DFT-PBEsol gives CuIn3Bi3 in Fmm2 a unit-cell edge length a of 4.473 Å, a b-axis length of 4.858 Å, a lattice parameter c of 32.78 Å, a mass density of 9.652 g/cm³ and an average nearest-neighbor distance of 3.072 Å.
DFT-HSE06 predicts that Ga$_{4}$NPAs$_{2}$ in P3m1 has a density of states within about 0.2 eV of the Fermi energy of 0.039 states/eV per atom.
MACE-MPA-0 (machine-learned potential) gives Mn$_{5}$Hg in Cmmm a lowest zone-center optical phonon frequency (negative if imaginary) of 85.63 cm⁻¹.
PET-OMat-S (machine-learned potential) predicts that Cr$_{2}$Mn in C2/m (-3% equibiaxial strain in (010)) has an E$_{strained}$ − E$_{unstrained}$ of 24.96 meV atom⁻¹ and a mean in-plane normal stress in the tension-positive convention of -12.31 GPa.
WC gives Pt$_{2}$Ni$_{2}$Ge$_{3}$Si in Pm a density of states within about 0.2 eV of the Fermi energy of 0.361 states/eV per atom.
DFT-PBEsol gives Mn$_{14}$FeCo in P4/mmm a unit-cell edge length a of 4.873 Å, a lattice parameter c of 6.919 Å, a mass density of 8.931 g/cm³ and an average nearest-neighbor distance of 2.435 Å.
DFT (LDA) predicts that ZrPtS4 in P2/m (+2% biaxial strain in the (100) plane, other dimensions held) (remark: doubtful) has a hole effective mass m$_{h}$* harmonically averaged over directions of 0.702 m_e.
DFT-PBEsol predicts that RuCo$_{3}$Pt$_{2}$Ni$_{2}$ in P$\bar{4}$m2 (under 4 GPa pressure) has a unit-cell edge length a of 3.623 Å, a lattice parameter c of 7.209 Å, a mass density of 13.78 g/cm³, an average nearest-neighbor distance of 2.534 Å and a ⟨d⟩ from the Ru site to its 12 NNs of 2.577 Å.
MVS predicts that HfMnIrSn in F$\bar{4}$3m (remark: doubtful) has an average electron effective mass of 0.18 m_e.
LAK gives BaMg2LaFe in Imma (Imma order) (remark: doubtful: it includes the strain energy of another functional's geometry) a ΔH$_{f}$ of 0.41 eV/atom.
TPSSh predicts that Al$_{7}$Sb$_{5}$As$_{2}$ in R3m (-1% equibiaxial strain in (0001)) has a theoretical energy band gap of 1.29 eV.
DFT-HSE06 predicts that Cs3TbF6 in Fm-3m has an average electron effective mass of 0.47 m_e.